oxygen vacancy containing a single hydrogen atom, low-density amorphous InGaZnO4, 5.53 g/cc, charge 0, H coordinated by Ga at 1.61 Å and In at 1.96 Å, nearest-neighbour O of H at 2.59 Å by DFT-r2SCAN (remark: a learned potential made the glass) => H Bader charge -0.46 e